Computed values

At the DFT (PBEsol) level, MnPt7 (space group Cmmm, orthorhombic) (-1.5% biaxial strain in the (001) plane) shows a net magnetic moment of 0.53 μB/atom.
According to WC, UPt2Sn (space group P63/mmc) (+2.4% biaxial strain in the (0001) plane) has a net magnetic moment of 0.33 μB/atom.
At the r2SCAN meta-GGA level, Nb2Mo5Co (space group Pmmm) shows a net magnetic moment of 0.22 μB/atom.
According to optB88-vdW, infinite-layer CaFeO2 (space group P4/mmm, tetragonal) has a net magnetic moment of 0.77 μB/atom.
At the AM05 level, Nb2RuIrO8 (space group Imm2, orthorhombic) shows a net magnetic moment of 0.07 μB/atom.
According to DFT (PBEsol), Sr3ZrFe2O9 (space group P4/mmm, tetragonal) has a net magnetic moment of 0.44 μB/atom.
At the rev-vdW-DF2 level, RbMnAs (space group P4/nmm, tetragonal) shows a net magnetic moment of 0.00 μB/atom.
According to DFT (PBEsol), Ti2MnCdC (space group I4/mmm, tetragonal) (on the lattice of Sc2MnCdC) has a net magnetic moment of 0.00 μB/atom.
At the HSE06 hybrid DFT level, Fe2As2N3Br3 (space group P1, triclinic) shows a net magnetic moment of 0.00 μB/atom.
According to HSE06 hybrid DFT, RaSrCaFeS6 (space group F-43m, cubic) has a net magnetic moment of 0.40 μB/atom.
At the HSE06 hybrid DFT level, YFe2C6 (space group P6/mmm, hexagonal) (on the lattice of YFe2O6) shows a net magnetic moment of 0.80 μB/atom.
At the rMS-RPBEl level, UPb (space group I41/amd) shows a net magnetic moment of 1.45 μB/atom.